DFT results

Co4Ge (I4/m) by HSE => net magnetic moment 1.41 μB/atom